* tetragonal MgCu2O4 (I41/a): HSE06 theoretical smallest direct gap 2.129 eV
* hexagonal cesium iodide (P63/mmc): r²SCAN theoretical smallest direct gap 4.434 eV [expt.: CsI (Pm-3m): band gap = 6.37 eV]